- rhombohedral WB₆O₁₂ in R3̄: r²SCAN density 2.91 g/cm3, cohesive energy 6.61 eV/atom
- cubic double perovskite Ba₂ScTaO₆: r²SCAN density 7.09 g/cm3, energy relative to the most stable decomposition products -103 meV per atom, cohesive energy 6.81 eV/atom
- rhombohedral HfTa₂C in R3̄m: r²SCAN density 14.43 g/cm3, energy relative to the most stable decomposition products 146 meV per atom, cohesive energy 7.89 eV/atom, D(EF) 0.78 per eV per atom
- monoclinic OsPd₁₁Au₄Sn₁₆ in C2/m: r²SCAN density 10.17 g/cm3, energy relative to the most stable decomposition products 36 meV per atom, cohesive energy 4.07 eV/atom, D(EF) 0.38 per eV per atom